Computed values

When HfZrGeSiO8 (#82) is calculated with DFT-PBEsol, the theoretical E_g is 4.05 eV.

When the (110) surface of chalcopyrite silver aluminum selenide (#122) (film thickness 8.4 Å) is calculated with DFT-PBEsol, the surface energy is 0.39 J/m^2.

When the (11-20) surface of Sn2SeTe (#166) (film thickness 4.3 Å) is calculated with DFT (r2SCAN), the average nearest-neighbor distance is 2.804 Å, the slab thickness between the outermost nuclei is 2.115 Å and the minimum interatomic distance is 2.749 Å.

We ran DFT-PBE on the (010) surface of Sn2Ge3Se2Te3 (Cm) (6.3 Å film) (remark: doubtful: it includes the strain energy of another functional's geometry) and found that its surface energy is 0.26 J/m^2.

When the (11-20) surface of TiMoN2 (P63/mmc) (4.3 Å film) is calculated with DFT (r2SCAN), the mean density of states in a window of roughly ±0.2 eV centred on E_F is 0.701 states/eV per atom.

We ran DFT-PBE on InAlO3 (#155) and found that its lattice constant a is 5.240 Å, its c lattice constant is 13.76 Å, its D_calc is 5.778 g/cm^3, its average nearest-neighbor distance is 1.991 Å and its mean bond length at the Al site for 6-fold coordination is 1.972 Å.

When a tin-on-indium substitution in corundum-type indium oxide (on 1 of 12 sublattice sites) is calculated with DFT-PBEsol, the lattice constant a is 5.536 Å, the c lattice constant is 14.57 Å, the average nearest-neighbor distance at the 6-coordinate dopant site is 2.131 Å and the relative change in volume per atom is 0.808 %.

We ran DFT (r2SCAN) on an arsenic-on-oxygen substitution in a sheet of MgTiO3 (magnesium titanate) (on 1 of 18 sublattice sites) and found that its total magnetic moment per cell is 1 Bohr magnetons and its largest atomic spin magnetic moment is 0.382 Bohr magnetons.